Calculated properties

Within HSE06, interstitial B in amorphous Zr2Al2O7 (mean over sites) (remark: this method failed its lab check; a learned potential made the glass; only 2 of 6 sites gave a value) is found to have an effective correlation energy U (charge +2) of -0.62 eV. amorphous Ge35As28Se37 was studied in r2SCAN+rVV10 (remark: a learned potential made the glass), where its electronic dielectric constant equals 12.3 and its static dielectric constant equals 20.4. Within r2SCAN, glassy Se-Si-As (20 at.% Si and 13 at.% As, balance Se) (remark: a learned potential made the glass) is found to have a static dielectric constant of 7.282. Within r2SCAN+rVV10, glassy hafnium zirconium lanthanum oxide (Hf$_{0.82}$Zr$_{0.1}$La$_{0.08}$O$_{1.96}$) (remark: a learned potential made the glass) is found to have a harmonic heat capacity (100 K) of 0.121 J/(g K), a harmonic heat capacity (150 K) of 0.180 J/(g K), a harmonic heat capacity (200 K) of 0.226 J/(g K), a harmonic heat capacity (250 K) of 0.260 J/(g K), a harmonic heat capacity (300 K) of 0.285 J/(g K) and a harmonic heat capacity (400 K) of 0.316 J/(g K).